{"formula": "Sc3MgC", "sg": "No. 221", "case": "(111) slab", "xc": "DFT-LDA", "E_vac − E_F [eV]": 4.01}
{"formula": "Ag2Cd3Cl8", "sg": "R-3m", "xc": "r2SCAN+U, scaled to measurement", "Mn²⁺ luminescence energy from r2SCAN+U [eV]": 1.84}
{"formula": "Sr3CaS4", "sg": "No. 65", "xc": "r2SCAN+rVV10", "total (electronic + ionic) dielectric constant ε_0 for screening of a point charge": 10.6}
{"formula": "SrMg2Pd", "sg": "No. 63", "xc": "r2SCAN meta-GGA", "formation energy [eV per atom]": -0.45}
{"formula": "Ti3AuN", "sg": "Pm-3m", "case": "(210) surface", "xc": "r2SCAN meta-GGA", "E_vac − E_F [eV]": 3.59}
{"formula": "Ti2Rh5Al", "sg": "No. 55", "case": "compare: mixture", "xc": "GGA-PBEsol", "GGA-PBEsol atomic volume [Å³/atom]": 13.73, "formation energy calculated with the PBEsol functional [eV per atom]": -0.856}
{"formula": "Ni2ZnP", "sg": "No. 62", "case": "(201) slab, without spin polarization", "xc": "r2SCAN meta-GGA", "surface energy γ [J m-2]": 1.35}
{"formula": "Nb3Be2B2", "sg": "No. 71", "xc": "r2SCAN meta-GGA", "formation energy [eV per atom]": -0.62}
{"formula": "ScRe2O6", "sg": "No. 14", "case": "(11-1) slab", "xc": "r2SCAN+rVV10", "surface energy γ [J m-2]": 1.73}
{"formula": "Gd2W4O15", "sg": "P21/c", "xc": "r2SCAN+rVV10", "bulk elastic modulus [GPa]": 49}
{"formula": "InGaSnO5", "sg": "No. 10", "xc": "r2SCAN meta-GGA", "magnetization M [μB/atom]": 0.00}
{"formula": "ZrTa5C6", "sg": "C2/m", "xc": "r2SCAN meta-GGA", "formation energy [eV per atom]": -0.75}